{"formula": "Fe4YN4", "sg": "I4/m, tetragonal", "xc": "r²SCAN", "net spin moment [μB per atom]": 0.00}
{"formula": "thallium(I) nitrite", "sg": "Cmc2_1, orthorhombic", "xc": "r²SCAN", "net spin moment [μB per atom]": 0.00}